Calculated properties

formula  symmetry  system  functional  remark  energy of formation [eV]
ZrN (zirconium nitride)  P6$_{3}$/mmc  neutral N vacancy, 36-atom cell, N-rich  LDA  doubtful: it includes the strain energy of another functional's geometry  4.2
Ga$_{4}$TeSe$_{3}$  P3m1  neutral antisite Ga on the Te sublattice, 32-atom cell, from the pure elements  MACE-MPA-0 (machine-learned potential)  doubtful: it includes the strain energy of another functional's geometry  2.2
HfTaC$_{2}$  R$\bar{3}$m  neutral antisite Ta on the Hf sublattice, 28-atom cell, from the pure elements  MACE-MPA-0 (machine-learned potential)  -  0.9
Ag4In2SnSb  Pmm2  neutral Ag-on-Sn antisite, 32-atom cell, from the pure elements  PBE  -  -0.1
HfZrCN  R3m  neutral C vacancy, 28-atom cell, from the pure elements  PBEsol  -  1.7
NbMoC2  P-3m1  neutral Nb-on-Mo antisite, 36-atom cell, from the pure elements  r2SCAN  -  -0.8
TiCo$_{2}$Al  P4/mmm  neutral Al vacancy, 32-atom cell, from the pure elements  SevenNet-l3i5 (machine-learned potential)  -  3.0
CoNiSi4  P4/mmm  neutral Co-on-Ni antisite, 24-atom cell, from the pure elements  MACE-MPA-0 (machine-learned potential)  -  -0.4
Zr$_{4}$WC$_{5}$  R$\bar{3}$m  neutral C vacancy (site 1 of 3), 30-atom cell, from the pure elements  PET-OMat-S (machine-learned potential)  -  0.9
3R graphite (carbon)  -  neutral C self-interstitial, 32-atom cell, from the pure elements  LDA  doubtful: it includes the strain energy of another functional's geometry  7.4
pyrite cobalt disulfide  -  neutral S vacancy, 24-atom cell, Co-rich  PBEsol  -  0.7
Nb2Mo2Se5Te3  Pm  neutral Mo vacancy (site 1 of 2), 24-atom cell, from the pure elements  r2SCAN+rVV10  doubtful: it includes the strain energy of another functional's geometry  3.8
Y$_{3}$Au$_{4}$  R$\bar{3}$  neutral Y vacancy, 28-atom cell, Au-rich  PET-MAD-S 1.6 (machine-learned potential)  -  0.6
GaAlN$_{2}$  P3m1  neutral N vacancy (site 6 of 6), 48-atom cell, from the pure elements  PBEsol  -  3.9
MgTa2O6  Pmn21  neutral Ta vacancy, 36-atom cell, from the pure elements  PBE  doubtful: it includes the strain energy of another functional's geometry  17.1
BiSbSeTe2  Cm  neutral Sb vacancy (site 1 of 2), 30-atom cell, from the pure elements  rev-vdW-DF2  -  1.9
t-barium tetrafluorostannate  -  neutral Sn vacancy, 24-atom cell, from the pure elements  vdW-DF-cx  -  2.6
Mo$_{4}$Se$_{7}$Te  Pm  neutral Se vacancy (site 5 of 7), 24-atom cell, from the pure elements  r2SCAN+rVV10  doubtful: it includes the strain energy of another functional's geometry  3.2
NbSeTe  P3m1  neutral Nb self-interstitial, 36-atom cell, from the pure elements  LDA  doubtful: it includes the strain energy of another functional's geometry  -1.2
Si$_{4}$C$_{3}$Ge  P$\bar{4}$3m  neutral Si self-interstitial, 64-atom cell, from the pure elements  r2SCAN  -  2.8
In$_{3}$AsSb$_{2}$  P3m1  neutral antisite Sb on the As sublattice, 24-atom cell, from the pure elements  PBEsol  -  0.1
InGaN$_{2}$  R3m  neutral In vacancy, 28-atom cell, from the pure elements  PBE  -  5.6
Ba2ScTaO6  P4/mmm  neutral Ba vacancy, 30-atom cell, from the pure elements  PBEsol  doubtful: it includes the strain energy of another functional's geometry  8.7
Sc$_{4}$AlInN$_{6}$  Cmmm  neutral antisite Al on the Sc sublattice (site 1 of 2), 24-atom cell, from the pure elements  PET-OMat-S (machine-learned potential)  -  1.9